Calculated properties

Formula, Symmetry, Functional, Mass density [g cm⁻³], Mean NN distance [angstrom], Unit cell dimension a [angstrom], Lattice parameter c [angstrom], "⟨dNN⟩ (Ir site, 14-fold coordination) [angstrom]"
CrHf2Ir, P4/mmm, r2SCAN meta-GGA, 14.67, 2.801, 3.236, 6.501, 2.999